Calculated properties

Crystal, Space group, System, Functional, Remark, Result
InGa5P3Sb3, P3m1, -, DFT (r2SCAN), -, volume 25.4 Å³/atom
LuWO4, Cmmm, -, PET-OMat-S (machine-learned potential), -, lowest optical phonon at the zone centre (negative if imaginary) 71.84 cm⁻¹
Zn3CdMg2Te6, "P3m1, trigonal", -, mTASK, -, hole mass (harmonic mean over directions) 0.418 m_e
ordered Mg0.25Cd0.5Hg0.25Te, "P-42m, tetragonal", 2 GPa, hybrid DFT (HSE06), -, calculated smallest direct gap 1.573 eV
Al3CuW4, "P3m1, trigonal", -, hybrid DFT (HSE06), -, volume 15.2 Å³/atom
Al4Ir5RuMo2, "I4/mmm, tetragonal", "uniaxial [100] strain of +1.6%, laterally clamped", DFT (PBEsol), -, "density of states within about 0.4 eV of the Fermi level 0.325 states/eV per atom; energy relative to the unstrained cell 4.976 meV/atom; uniaxial stress, positive in tension 7.136 GPa"
Cu4ZnLa, "F-43m, cubic", -, DFT (PBEsol), -, bulk modulus 106 GPa
Al2CuCo3, "P4mm, tetragonal", -, MACE-MPA-0 (machine-learned potential), -, lowest optical phonon at the zone centre (negative if imaginary) 120.0 cm⁻¹
SnCs2P2, "Ibam, orthorhombic", -, DFT (r2SCAN), -, volume 37.8 Å³/atom
GaNi4Ti, "Cmmm, orthorhombic", lattice fixed to that of ScNi4Ga, DFT (PBEsol), -, "density of states within about 0.2 eV of the Fermi level 0.850 states/eV per atom; Drude plasma energy (mean over directions) 4.138 eV; resistivity times mean free path, ρλ (mean over directions) 9.714 10⁻¹⁶ Ω m²"
In2GaAlP3Sb, Cm, -1% biaxial strain in the (001) plane, DFT (PBEsol), -, volume 24.5 Å³/atom
PtBaSe6, "P-1, triclinic", -, DFT (r2SCAN), -, volume 34.3 Å³/atom
ZnInTlSiTe4, "I222, orthorhombic", uniaxial strain ε = +1% along [100], DFT (LDA), -, "energy relative to the unstrained cell 0.476 meV/atom; uniaxial stress, positive in tension 0.609 GPa"
GaAl8, "I4/mmm, tetragonal", -, PBEsol+D3(BJ), doubtful: it includes the strain energy of another functional's geometry, formation energy 0.00 eV/atom
In4KI5, "I4/m, tetragonal", -, DFT (PBEsol), without LO-TO splitting, highest zone-center phonon 121 cm-1
TaWRu3Co3, P4mm, -, DFT (PBEsol), -, resistivity at 300 K 16.3 μΩ cm
SrCs2H4, "I4/mmm, tetragonal", -, PBEsol+SOC, -, lowest optical phonon at the zone centre (negative if imaginary) 42.24 cm⁻¹
CdSbP, "C2, monoclinic", "uniaxial [100] strain of +1.5%, laterally clamped", hybrid DFT (HSE06), without LO-TO splitting, highest zone-center phonon 435 cm-1
ordered RbZnAs0.5Sb0.5, "P-6m2, hexagonal", -, PET-OMat-S (machine-learned potential), without LO-TO splitting, highest zone-center phonon 218 cm-1
ordered ZnTe0.5Se0.5, "Cm, monoclinic", "(001) in-plane biaxial strain of +2.4%, no out-of-plane cell relaxation", DFT (PBEsol), doubtful, mean electronic relative permittivity 6.955; long-wavelength refractive index (mean over directions) 2.637
ZrTe2, "P21/m, monoclinic", -, hybrid DFT (HSE06), -, calculated smallest direct gap 1.009 eV
Fe2W, "Fd-3m, cubic", -, hybrid DFT (HSE06), -, volume 13.4 Å³/atom
GaP, "I4/m, tetragonal", 1 GPa, DFT (LDA), -, density of states within about 0.2 eV of the Fermi level 0.342 states/eV per atom
MgCaLi2Br5Cl, "P1, triclinic", -, PET-MAD-S 1.6+D3(BJ) (machine-learned potential), -, formation energy -2.11 eV/atom
BaAgGa3, I-4m2, -, DFT (r2SCAN), -, density 6.612 g/cm³; mean distance to the nearest neighbour 2.834 Å; lattice constant a 4.559 Å; lattice constant c 10.98 Å; mean distance from the Ag site to its 4 nearest neighbours 2.683 Å
PtPdSc2Ca, "Cmcm, orthorhombic", -, hybrid DFT (HSE06), -, density of states within about 0.2 eV of the Fermi level 0.559 states/eV per atom
ordered Cs0.25Rb0.5K0.25H, "P4/mmm, tetragonal", -, DFT (PBEsol), -, volume 26.6 Å³/atom
ordered AlTlS0.5Se1.5, "P3m1, trigonal", -, PET-OMAD-S (machine-learned potential), without LO-TO splitting, highest zone-center phonon 385 cm-1
TaVGe, P4/nmm, -, DFT (PBEsol), -, lowest optical phonon at the zone centre (negative if imaginary) 85.28 cm⁻¹
SrRbH2F, "P4/mmm, tetragonal", -, DFT (LDA), -, volume 20.2 Å³/atom
ordered Rb2PdSe1.5S0.5, "Cm, monoclinic", -, MACE-MPA-0 (machine-learned potential), -, formation energy -0.89 eV/atom
Hf5Pd3, P4/mmm, on the lattice of Hf5Ni3, SevenNet-0 (machine-learned potential), -, lowest optical phonon at the zone centre (negative if imaginary) 37.94 cm⁻¹